Calculated properties

Compound	Functional	a [Å]	c [Å]	measured
sodium beta-alumina (NaAl₁₁O₁₇)	BEEF-vdW	5.658	22.809	a = 5.58, c = 22.45 Å (β-alumina)